We ran HSE06 ΔSCF on r²SCAN+rVV10 geometries on a surface Al atom (bonded to 4 O; 3.1 Å below the adsorbate-free surface's top heavy atom) beside reacted Mo(NMe2)4 (turned into C8H25MoN4 (with H from the slab, on O)) on Al2O3 (amorphous, 7.2 surface OH per nm²) (0.90 nm⁻² coverage) (remark: its lab check passed, but had no case like this; one small patch, and a learned potential made the glass; the surface is metastable, as it has a lower form; its calibration, in a metal, may not carry over; other products may be lower) and found that its Al 2p3/2 XPS binding energy referred to the vacuum level of the surface before adsorption and calibrated to a single measured peak is 79.43 eV.